Calculated properties

compound	case	theory	remark	result
amorphous InZnO_x (In/Zn = 5/1)	In atom (bonded to 5 O; to 6 O without the defect; 2.38 Å from the defect) at an O vacancy (charge +2; the missing O was bonded to 3 In; nearest metals In at 2.3 Å, In at 2.4 Å, In at 2.4 Å, In at 3.2 Å and In at 3.5 Å)	HSE06 on r2SCAN geometries	such values missed their lab check, which had only other elements; a learned potential made the glass	C_Q(¹¹⁵In) 234 MHz
amorphous InZnO_x (In/Zn = 2/1)	In atom (bonded to 6 O; to 5 O without the defect; 3.50 Å from the defect) at an O vacancy holding two H (charge +2; as one H on metal and a hydroxyl; the missing O was bonded to 4 In; nearest metals In at 1.9 Å, In at 2.0 Å, In at 2.4 Å, In at 2.6 Å and In at 3.3 Å)	DFT (r2SCAN)	such values missed their lab check, which had only other elements; a learned potential made the glass; includes a lasting rearrangement of the glass	C_Q(¹¹⁵In) -135 MHz; electric-field-gradient (EFG) asymmetry η 0.14